First-principles data

Within r²SCAN+rVV10, CrSBr (chromium thiobromide) (Pmmn) is found to have an average volume per atom of 22.2 Å3/atom.